Computed values

Calculations on a (010)-oriented Dy2Ir3Ga9 surface in Cmcm, #63 with RPBE yield a workfunction of 3.55 eV.
Calculations on Sn3Sb2Te3 in R3m with r²SCAN+rVV10 yield an E_form of -0.20 eV atom⁻¹.
Calculations on YIn2(BO3)3 in P-3c1, #165 with DFT-HSE06 yield an average volume per atom of 10.9 Å³/atom.
With DFT-r2SCAN, we obtain for NiGe2 in Cmce a magnetic moment per atom of 0.00 μB/atom.
Calculations on Bi3InS6 in R3m, #160 with HSE06+D3 yield a calculated Eg (direct) of 1.27 eV, a calculated electronic band gap Eg with SOC included of 0.62 eV, a mass density of 6.51 g cm⁻³ and an energy relative to competing phases of 52 meV per atom.
With DFT-r2SCAN, we obtain for Ti2TaNbC4 in P2/c, #13 a mass density of 8.12 g cm⁻³, an energy relative to competing phases of -1 meV per atom, an energy of cohesion of 7.65 eV atom⁻¹ and a total density of states (TDOS) at EF of 0.29 per eV per atom.
With HSEsol, we obtain for MgAlGeN3 in P21, #4 a calculated Eg (direct) of 4.62 eV, a calculated electronic band gap Eg with SOC included of 4.62 eV, a mass density of 4.15 g cm⁻³ and an energy relative to competing phases of 12 meV per atom.
With r²SCAN+U, we obtain for delafossite AgCoO2 in R-3m an average surface energy γ_avg of the Wulff particle of 1.40 J/m2, an area fraction of the dominant facet family in the Wulff shape of 71 %, a flatness of the equilibrium crystal shape of 1, an elongation of the equilibrium crystal shape of 1.45, a particle sphericity from the Wulff construction of 0.86 and a formation energy E_f of 5 nm NPs of -0.802 eV atom⁻¹.
With r²SCAN+rVV10, we obtain for the (10-1) face of two-layer pseudowollastonite (monocalcium silicate) an ionization potential of 7.09 eV.
Calculations on Rb3Mg2Cl7 in I4/mmm, #139 with DFT-HSE06 yield a calculated E_gap of 6.16 eV.
Calculations on Rb3TaTe4 in Pnma, #62 with r²SCAN+rVV10 yield a G-modulus of 6 GPa and a Young's modulus of elasticity of 17 GPa.
Calculations on the (001) surface of KAlP2 in P212121 with DFT-r2SCAN yield a surface energy γ of 0.26 J/m2.